Task: estimate the r2SCAN result for Ba3Pd4Sn2 (C2/m, #12).
Answer: number of electrons in occupied 5p states per Sn atom 3.2 and centre of gravity of the occupied Sn 5p states with respect to the Fermi energy -2.31 eV

Q: What does r2SCAN give for ZrFe4In (F-43m, #216)?
A: The number of electrons in occupied 4d states per Zr atom is 3.3, the centre of gravity of the occupied Zr 4d states with respect to the Fermi energy is -2.24 eV, the number of electrons in occupied 3d states per Fe atom is 6.7, the centre of gravity of the occupied Fe 3d states with respect to the Fermi energy is -2.40 eV, the number of electrons in occupied 5s states per In atom is 1.2 and the centre of gravity of the occupied In 5s states with respect to the Fermi energy is -6.62 eV.

Task: estimate the r2SCAN+rVV10 result for Ba4AsN (P2/m, #10).
Answer: number of electrons in occupied 5p states per Ba atom 6.0, centre of gravity of the occupied Ba 5p states with respect to the Fermi energy -14.13 eV, number of electrons in occupied 4s states per As atom 1.8, centre of gravity of the occupied As 4s states with respect to the Fermi energy -9.73 eV, number of electrons in occupied 4p states per As atom 4.8 and centre of gravity of the occupied As 4p states with respect to the Fermi energy -1.91 eV

Task: estimate the r2SCAN result for Cd2(OH)3Cl (Pnma).
Answer: number of electrons in occupied 4d states per Cd atom 9.9, occupied Cd 4d band centre relative to the VBM -6.24 eV, number of electrons in occupied 2p states per O atom 5.2, occupied O 2p band centre relative to the VBM -2.92 eV, number of electrons in occupied 1s states per H atom 0.3 and occupied H 1s band centre relative to the VBM -5.59 eV

Task: estimate the r2SCAN result for HfMn5Al7 (Imm2).
Answer: number of electrons in occupied 5d states per Hf atom 3.1, centre of gravity of the occupied Hf 5d states with respect to the Fermi energy -2.27 eV, number of electrons in occupied 3d states per Mn atom 5.9, centre of gravity of the occupied Mn 3d states with respect to the Fermi energy -2.25 eV, number of electrons in occupied 3p states per Al atom 2.3 and centre of gravity of the occupied Al 3p states with respect to the Fermi energy -3.62 eV

Task: estimate the r2SCAN+U result for FeTa2O6 (P42/mnm).
Answer: number of electrons in occupied 3d states per Fe atom 6.1, occupied Fe 3d band centre relative to the VBM -3.31 eV, number of electrons in occupied 5d states per Ta atom 2.3, occupied Ta 5d band centre relative to the VBM -5.37 eV, number of electrons in occupied 2p states per O atom 5.0 and occupied O 2p band centre relative to the VBM -4.03 eV

Task: estimate the r2SCAN result for Cr4GaGeN2 (P-6m2, #187).
Answer: number of electrons in occupied 3d states per Cr atom 4.8, centre of gravity of the occupied Cr 3d states with respect to the Fermi energy -2.77 eV, number of electrons in occupied 4s states per Ga atom 1.1, centre of gravity of the occupied Ga 4s states with respect to the Fermi energy -6.95 eV, number of electrons in occupied 4p states per Ga atom 2.3 and centre of gravity of the occupied Ga 4p states with respect to the Fermi energy -3.81 eV

Q: What does r2SCAN+rVV10 give for CsZnScTe3 (Cmcm, #63)?
A: The number of electrons in occupied 5p states per Cs atom is 6.0, the occupied Cs 5p band centre relative to the VBM is -8.85 eV, the number of electrons in occupied 3d states per Zn atom is 10, the occupied Zn 3d band centre relative to the VBM is -7.15 eV, the number of electrons in occupied 3d states per Sc atom is 1.7 and the occupied Sc 3d band centre relative to the VBM is -2.28 eV.